| compound | space group | system | functional | remark | result | lab value |
|---|---|---|---|---|---|---|
| Ba$_{7}$Pt$_{5}$ | C2/m | - | r2SCAN meta-GGA | - | formation enthalpy -0.8 eV per atom | - |
| La5ON4 | I4/m | - | r2SCAN+rVV10 | - | bulk modulus B$_{0}$ 136 GPa | - |
| Ca$_{4}$Bi$_{2}$Al$_{8}$Te$_{13}$ | I$\bar{4}$ | - | HSE06 hybrid DFT | - | computed direct gap E$_{g}$^dir 2.13 eV; computed band gap with SOC 1.92 eV | - |
| ZrAsSe | Immm | - | r2SCAN meta-GGA | - | mass density 6.57 g cm⁻³; cohesive energy E$_{c}$ 4.97 eV per atom; density of states at the Fermi energy 0.134 per eV per atom | - |
| La$_{12}$MgSi$_{5}$ | Immm | - | r2SCAN meta-GGA | - | E$_{surf}$ for the lowest-energy termination of the most easily formed face 0.67 J/m^2; work function Φ for the most stable facet and termination 2.85 eV; Si fraction of the lowest-energy surface in top view 16 % | - |
| GaAl$_{3}$O$_{6}$ | P2$_{1}$/m | - | r2SCAN meta-GGA | - | formation enthalpy -3.0 eV per atom | - |
| CdIn10SnTe12Se6 | P1 | - | r2SCAN+rVV10 | - | bulk modulus B$_{0}$ 24 GPa | - |
| ZnIn$_{2}$S$_{4}$ | P2$_{1}$/m | - | r2SCAN+rVV10 | - | elastic shear modulus 22 GPa; modulus of elasticity in tension 57 GPa | - |
| ScZr$_{11}$N$_{16}$ | P$\bar{4}$ | - | r2SCAN meta-GGA | - | magnetization M 0.0 μB/atom | - |
| β-CaCr$_{2}$O$_{4}$ | - | - | r2SCAN meta-GGA | - | magnetization M 0.0 μB/atom | - |
| AgCuSe | C2/m | - | r2SCAN meta-GGA | - | elastic shear modulus 10 GPa; modulus of elasticity in tension 27 GPa | - |
| MoTeSe | Pnnm | - | r2SCAN meta-GGA | - | mass density 6.85 g cm⁻³; formation energy ΔE$_{cp}$ relative to the most competing phases 10 meV per atom; cohesive energy E$_{c}$ 3.99 eV per atom | - |
| CsBa$_{6}$HfRu$_{4}$O$_{18}$ | P$\bar{3}$m1 | - | r2SCAN+rVV10 | - | computed E$_{gap}$ 0.0 eV | - |
| Hg2Nb2O7 | Ima2 | - | HSE06 hybrid DFT | - | computed direct gap E$_{g}$^dir 2.74 eV | - |
| WPt | R$\bar{3}$m | - | r2SCAN meta-GGA | - | mass density 20.40 g cm⁻³; formation energy ΔE$_{cp}$ relative to the most competing phases 244 meV per atom; cohesive energy E$_{c}$ 6.84 eV per atom; density of states at the Fermi energy 0.82 per eV per atom | - |
| Sc2NiAs | Cmcm | (010) surface | the study of adsorption in HSE06+D4 (starting from r2SCAN's structures) | - | energy change on oxygen adsorption using the HSE06 hybrid functional with Grimme's D4 dispersion 0.26 eV | - |
| Mg$_{5}$Tc$_{2}$N$_{8}$ | Pm | - | r2SCAN meta-GGA | - | bulk modulus B$_{0}$ 96 GPa | - |
| Na$_{2}$ZnSiO$_{4}$ | Pc | (010) surface plane | r2SCAN meta-GGA | on (010), C next to Zn, H to O and Zn | activation barrier E$_{a}$ for dissociative adsorption of CH$_{4}$(g) calculated with the r2SCAN functional 1.14 eV; dissociation barrier of adsorbed CH$_{4}$ (r2SCAN) 1.31 eV; transition-state (TS) energy for CH$_{4}$ splitting at the r2SCAN level 1.14 eV | - |
| ZnBeS2 | P41212 | - | r2SCAN meta-GGA | - | formation enthalpy -1.0 eV per atom | - |
| KNb3O8 | Cmcm | - | r2SCAN meta-GGA | - | mass density 4.08 g cm⁻³; formation energy ΔE$_{cp}$ relative to the most competing phases 4 meV per atom; cohesive energy E$_{c}$ 6.42 eV per atom | - |
| Ba$_{2}$OTe | P4/nmm | - | HSE06 hybrid DFT | - | computed direct gap E$_{g}$^dir 2.64 eV; computed band gap with SOC 2.39 eV; mass density 5.40 g cm⁻³; formation energy ΔE$_{cp}$ relative to the most competing phases -44 meV per atom | optical gap = 3.0 eV (approximate value) |
| Ba$_{2}$LaFe$_{3}$O$_{8}$ | P4/mmm | - | r2SCAN meta-GGA | - | mean atomic volume 13 Å³ per atom | - |
| ZnInGaP$_{4}$H$_{4}$ | I$\bar{4}$ | - | HSE06 hybrid DFT | - | formation energy ΔE$_{cp}$ relative to the most competing phases 27 meV per atom | - |
| HfPo2 | Immm | - | r2SCAN+D4 | - | mean atomic volume 29 Å³ per atom | - |